Calculated properties

SnSe:Na (N_Na = 10^20.35 cm⁻³, T_growth = 600 °C, anion share = 1)
functional: HSE (33% exact exchange) defect energies in mass action
decimal logarithm of the hole number density per cubic centimetre: 20.34
log10 of the number of compensating elementary charges per cm³: 18.38
chemical-potential supersaturation: 0.195 eV

aluminum-doped 4H-SiC with a doping concentration of 10^20 cm⁻³, grown at 2200 °C, an anion share of 1 and a hydrogen pressure of 10^−1 bar
functional: VASP (PBEsol with hybrid band edges)
remark: hydrogen from H2 or its compound with the anion, whichever gives it the lower chemical potential
decimal logarithm of the hole number density per cubic centimetre: 17.61
log10 of the solubility limit in cm⁻³: 20.36
chemical-potential supersaturation: -0.288 eV

zinc-doped InAs containing 47 mol% GaAs, with a dopant concentration of 10^19.3 cm⁻³, after growth in 10^−1 bar of hydrogen at 500 °C and anion share 0.9 followed by annealing at 400 °C
functional: VASP (PBEsol with hybrid band edges)
decimal logarithm of the hole number density per cubic centimetre: 19.26
acceptor ionization energy EA: 0.0190 eV
log10 of the number of compensating elementary charges per cm³: 17.88
log10 of the solubility limit in cm⁻³: 19.19
chemical-potential supersaturation: 0.0302 eV

GaAs:Zn (N_Zn = 10^19.15 cm⁻³, T_growth = 950 °C, anion share = 0.5)
functional: VASP (PBEsol with hybrid band edges)
decimal logarithm of the hole number density per cubic centimetre: 19.15
log10 of the number of compensating elementary charges per cm³: 16
log10 of the solubility limit in cm⁻³: 20.19
chemical-potential supersaturation: -0.501 eV